Computed values

Q: What does optB88-vdW//rev-vdW-DF2 give for the reaction CH3NC(CH3)NCH2* → CH3NC(CH3)NCH* + H* on Co(0001) (remark: not checked against measurements)?
A: The ΔE$_{rxn}$ (species adsorbed separately) is -0.15 eV.

Q: What does r2SCAN meta-GGA give for Sn at the coincidence boundary between Cu (111) and 3C-SiC ($\bar{1}$$\bar{1}$$\bar{1}$) terminated by C (interfacial solute density of one atom per 0.72 nm², 13:9 surface cells in coincidence at 13.9°, SiC side strained by -1.4% and -1.4%) (remark: this method missed its lab check; an idealized interface, with no sites tried inside the SiC; includes a transfer of charge that parted faces wouldn't have)?
A: The ΔW$_{sep}$ per solute atom (Rice-Wang), solute on the SiC fracture surface, negative for embrittlement is -1.93 eV and the change in work of separation per unit area, solute on the SiC fracture surface is -0.43 J m⁻².

Task: estimate the rev-vdW-DF2 result for cyclo-CH(SiI$_{3}$)CHCHCHCH adsorbed on the Ni/Si-terminated NiSi(111) surface (remark: this method missed its lab check).
Answer: adsorption energy ΔE$_{ads}$ (exothermic negative) -2.12 eV and formation energy relative to HI(g), SiH$_{4}$(g), CH$_{4}$(g) and H$_{2}$(g) 1.69 eV

Q: What does PBE0-D3(BJ)//ωB97X-D3(BJ) give for gaseous HfBr(NMe2)3 (name: bromotris(dimethylamido)hafnium) (remark: not checked against measurements; the ion is at best metastable; a dipole-bound anion wouldn't show in this basis)?
A: The adiabatic EA is -0.32 eV.

Task: estimate the RPBE//rev-vdW-DF2 result for chlorine transfer from adsorbed SiH$_{2}$Cl to the Si-terminated HfSi(210) surface (b < c < a setting) to form adsorbed SiH$_{2}$ (remark: not checked against measurements).
Answer: ΔE$_{rxn}$ (species adsorbed separately) -0.49 eV

Q: What does binary-encounter-Bethe (BEB) theory on Hartree-Fock orbitals with an ωB97M-V threshold give for gaseous SiH2(NH2) (name: amidodihydridosilicon) (remark: not checked against measurements)?
A: The ⟨σ$_{ion}$ v⟩ for Maxwellian electrons at kT_e = 2 eV is 4.8e-16 m³/s, the ⟨σ$_{ion}$ v⟩ for Maxwellian electrons at kT_e = 3 eV is 2.6e-15 m³/s, the ⟨σ$_{ion}$ v⟩ for Maxwellian electrons at kT_e = 5 eV is 1.3e-14 m³/s and the ⟨σ$_{ion}$ v⟩ for Maxwellian electrons at kT_e = 10 eV is 5.5e-14 m³/s.

Task: estimate the r²SCAN+rVV10 result for Al adatom on free-standing 1H-WS$_{2}$ monolayer with a WS_3 vacancy cut from the upper face, one W removed with three of its S neighbours (remark: this method missed its lab check).
Answer: E$_{ads}$ at the most favorable site, referenced to the isolated atom, positive for binding 4.51 eV, transition-state energy for penetration relative to the free atom -2.94 eV, energy relative to bulk Al at its deepest site -0.77 eV, transition-state energy for passing through the sheet, relative to bulk Al 0.79 eV, relative energy of the deepest site (zero: adatom on pristine sheet) -3.42 eV and ΔE$_{TS}$ for passing through the sheet (ref. adatom on pristine sheet) -1.85 eV

Task: estimate the r²SCAN+rVV10 result for lone Ta atom on a substrate-free pristine 1H-MoTe$_{2}$ single layer (remark: this method missed its lab check).
Answer: E$_{ads}$ at the most favorable site, referenced to the isolated atom, positive for binding 6.43 eV and energy relative to bulk Ta at its deepest site 1.87 eV

Q: What does r²SCAN ΔSCF on r²SCAN+rVV10 geometries give for a Hf atom (in C9H24HfN3; bonded to 3 N, and to 2 N of the surface) of the adsorbed product of the step N-H* + Hf(NEtMe)4 → N-Hf(NEtMe)3* + HNEtMe on AlN (10$\bar{1}$0) face with all top aluminum sites singly occupied by NH$_{2}$ and all top nitrogen sites singly occupied by hydrogen (θ = 1.08 nm⁻²) (remark: not checked against measurements; the product may have lower forms; less sure for a transition metal in a compound)?
A: The Hf 4f7/2 binding energy minus that of Hf coordinated to 4 N in gas-phase TEMAHf is -1.06 eV, the initial-state part of the Hf 4f7/2 shift (relative to Hf bonded to 4 N in gaseous Hf(NEtMe)4) is -0.24 eV and the final-state (screening) part of the Hf 4f7/2 shift (relative to Hf bonded to 4 N in gaseous Hf(NEtMe)4) is -0.82 eV.

Task: estimate the r²SCAN + one-dimensional multiphonon theory with HSE06 coupling result for Re on Si's site in zinc-blende SiGe (space group F-43m) (an ordered alloy, net spin 1 μB at charge 0 and 0 μB at charge -1) (remark: from an extrapolated curve; other routes probably dominate; such values missed their lab check badly, and real capture can be far faster).
Answer: direct multiphonon hole capture cross-section at room temperature, charge state -1 9.1e-21 cm²

Task: estimate the PBE0-D3(BJ)//ωB97X-D3(BJ) result for the gas-phase dissociative electron attachment e⁻ + Nb(vinyl)Cl4 → NbCl4 + C2H3⁻ (remark: not checked against measurements).
Answer: thermodynamic energy threshold E$_{thr}$ at 0 K 1.45 eV

Q: What does r²SCAN with a full core hole give for an O atom (of a hydroxyl; neighbours Zn at 2.03 Å (which has 4 O), In at 2.36 Å (6 O), In at 2.39 Å (6 O); H at 0.969 Å; 0.97 Å from the defect) at interstitial H (charge +1; as a hydroxyl; nearest metals Zn at 2.4 Å, In at 2.7 Å, Ga at 2.8 Å, In at 2.8 Å and Zn at 3.0 Å) in amorphous In-Ga-Zn oxide (In:Ga:Zn = 5:1:3) (1 eV broadening, energy scale calibrated to ZnO's measured peak) (remark: not checked against measurements; a learned potential made the glass)?
A: The O K-edge XANES peak height (absolute cross section, peak 1 of 2) is 1.27 Mb and the O K-edge absorption cross section at the 2nd of 2 peaks is 0.84 Mb.